First-principles data

[r²SCAN+D3(BJ)] Nb₂Mo₂S₃Se₅ [Cm, monoclinic]: lattice constant a = 15.83 Å, lattice constant b = 3.332 Å, lattice constant c = 11.55 Å
[r2SCAN] cupric oxide (CuO) [P4₂/mmc, tetragonal], Cr_Cu defect, substituted fraction x = 1/16: lattice constant a = 2.885 Å, lattice constant c = 5.181 Å, mean distance from the doped site to its 4 nearest neighbours = 1.947 Å, change in volume per atom = 0.434 %
[r2SCAN] Ag₈As [I4/mmm, tetragonal]: lattice constant a = 8.707 Å, lattice constant c = 4.147 Å
[r2SCAN] MgIn2P2 [P63/mmc], Sn substituting for P, 1 in 16: lattice constant a = 3.953 Å, lattice constant c = 17.16 Å, mean distance from the doped site to its 6 nearest neighbours = 2.861 Å, change in volume per atom = 1.725 %
[r²SCAN+D3(BJ)] Zn₂In₂S₅ [R3m, rhombohedral], Ga_Zn defect (site 1 of 2), substituted fraction x = 1/8: lattice constant a = 3.880 Å, lattice constant c = 45.62 Å, mean distance from the doped site to its 4 nearest neighbours = 2.384 Å, change in volume per atom = 1.321 %
[r2SCAN] HfTiC₂ [P4/nmm, tetragonal]: lattice constant a = 3.191 Å, lattice constant c = 8.957 Å
[r²SCAN+rVV10] Ge4S2SeTe [Cc], I substituting for Te, 1 in 4: lattice constant a = 7.575 Å, lattice constant b = 21.91 Å, lattice constant c = 5.875 Å, mean distance from the doped site to its 3 nearest neighbours = 2.999 Å, change in volume per atom = -0.691 %
[r2SCAN] In5PAs3Sb [C2], Ge substituting for As (site 2 of 3), 1 in 9: lattice constant a = 6.146 Å, lattice constant b = 30.95 Å, lattice constant c = 4.337 Å, mean distance from the doped site to its 4 nearest neighbours = 2.603 Å, change in volume per atom = 0.099 %
[r2SCAN] Ga₄N₂PAs [Pmm2, orthorhombic]: lattice constant a = 3.565 Å, lattice constant b = 7.136 Å, lattice constant c = 5.010 Å
[r2SCAN] Rb₂CdPb [Cmcm, orthorhombic], Sb_Pb defect, substituted fraction x = 1/8: lattice constant a = 11.45 Å, lattice constant b = 8.958 Å, lattice constant c = 6.655 Å, mean distance from the doped site to its 2 nearest neighbours = 2.847 Å, change in volume per atom = -0.994 %
[r2SCAN] Pt₃Al₂ [P6₃/mmc, hexagonal]: lattice constant a = 5.404 Å, lattice constant c = 13.01 Å, density = 12.90 g/cm³, mean distance to the nearest neighbour = 2.560 Å, shortest distance between two atoms = 2.522 Å
[r2SCAN] Ba₂Au₃Sn₄Ge [P4̄m2, tetragonal]: lattice constant a = 4.873 Å, lattice constant c = 11.16 Å
[r2SCAN] Y₄N₃ [Pm3̄m, cubic], O_N defect, substituted fraction x = 1/24: lattice constant a = 4.897 Å, mean distance from the doped site to its 6 nearest neighbours = 2.488 Å, change in volume per atom = -0.155 %
[r2SCAN] TaPd2 [Immm], In substituting for Ta, 1 in 9: lattice constant a = 2.975 Å, lattice constant b = 3.730 Å, lattice constant c = 8.489 Å, mean distance from the doped site to its 12 nearest neighbours = 2.844 Å, change in volume per atom = 1.073 %
[PBEsol] Ba₅Sb₄ [P2₁/c, monoclinic]: lattice constant a = 9.865 Å, lattice constant b = 9.006 Å, lattice constant c = 8.966 Å
[r2SCAN] Zr₂Ti₃Si₄ [P2₁/c, monoclinic]: lattice constant a = 6.825 Å, lattice constant b = 6.817 Å, lattice constant c = 6.637 Å